r2SCAN+rVV10 gives non-polar orthorhombic (Pbcn) Hf0.5Zr0.5O2 with Ti on 6.25% of the cation sites (clamped to the polar phase's (001) plane at -1% biaxial strain, in its own lowest orientation, one quasi-random Hf15Zr15Ti2O64 cell) a mean qB(Ti) of 2.38 e, a mean qB(Hf) of 2.74 e, a mean qB(Zr) of 2.71 e and a mean qB(O) of -1.35 e.
DFT (r2SCAN) gives hexagonal Ti2AlN [P63/mmc] an average Bader atomic charge, Ti of 1.36 e, an average Bader atomic charge, Al of -0.84 e and an average Bader atomic charge, N of -1.88 e.
r2SCAN+rVV10 gives Ti-alloyed polar Pca2₁ ZrO2 with Ti on 6.25% of cation sites (polar-phase (111) in-plane lattice, ε∥ = -3%, this phase in its lowest-energy epitaxial orientation, single quasirandom Zr30Ti2O64 supercell) a mean qB(Ti) of 2.35 e, a mean qB(Zr) of 2.68 e and a mean qB(O) of -1.33 e.